DFT results

formula; case; functional; remark; result
near-interface interstitial H atom in the Al2O3-on-Al0.25Ga0.75N(0001) stack; 1.2 Å from interface 1 into the amorphous Al2O3 layer, Ga-polar Al0.25Ga0.75N(0001) in contact with a-Al2O3, +1 charge state bonded to 1 O, -1 charge state bonded to 1 Al; TASK; "one site in one model; a metastable level in HSE06; the H stays a proton, with its electrons on the stack's own atoms; its depth differs with its charge; the same calculation in HSE06 missed its lab check"; Et − Ev (0/-1), Al0.25Ga0.75N 2.09 eV
Ga dangling bond (backed by three N) with Si in place of the Ga near the interface of SiO2 on the polar faces of Al0.25Ga0.75N; 0.6 Å into Al0.25Ga0.75N from its metal-face (0001) plane, which forms interface 1 with SiO2; TASK; "one site in one model; a metastable level in HSE06; the defect moves or rebonds away from this site; the same calculation in HSE06 missed its lab check"; Et − Ev (0/-1), Al0.25Ga0.75N 3.62 eV
a Ga dangling bond (backed by three N) near the interface of Si3N4 on the polar faces of Al0.25Ga0.75N; 0.6 Å into the Al0.25Ga0.75N from interface 1, the metal face, (0001), of Al0.25Ga0.75N against Si3N4; DFT-r2SCAN; "one site in one model; a metastable level in HSE06; the same calculation in HSE06 failed its lab check on Si and SiC"; Et − Ev (+1/0), Al0.25Ga0.75N 2.19 eV